Within TM, Hf1 La1 O6 Sb1 (space group P312, no. 149) (remark: doubtful) is found to have a hole mass (harmonic mean over directions) of 3.353 m_e.